DFT results

When ZnHOF (space group R3m) (initial symmetry R3m) is calculated with hybrid DFT (HSE06), the theoretical min. direct gap is 5.152 eV.

We ran DFT (r2SCAN) on AgAlO2 (silver aluminate) (space group P6_3/mmc) (+2.25% uniaxial deformation along [1-100], cell otherwise fixed) and found that its theoretical min. direct gap is 2.974 eV.

We ran DD-RSH-CAM on CsCu2Cl2I (space group P2_1/m) and found that its theoretical min. direct gap is 5.423 eV.

We ran hybrid DFT (HSE06) on MoSiGe (space group P3_212) and found that its theoretical min. direct gap is 0.962 eV, its hole eff. mass (directional harmonic avg.) is 0.493 mₑ, its GH is 148.8 GPa, its Young's modulus E in the Hill approximation is 361.0 GPa, its stiffness matrix element C11 is 398.7 GPa and its stiffness matrix element C12 is 76.38 GPa.